DFT results

Task: estimate the PBE result for W2GeSi3 (P4mm) (remark: without LO-TO splitting).
Answer: highest phonon wavenumber at q = 0 (without LO–TO splitting) 425 cm-1

Q: What does PBE give for L12 Pd3Pt (Pm-3m)?
A: The density is 13.94 g/cc, the mean distance to the closest neighbouring atom is 2.788 Å, the a-axis length is 3.943 Å, the average bond length from Pt to its 12 closest atoms is 2.788 Å and the average bond length from Pd to its 12 closest atoms is 2.788 Å.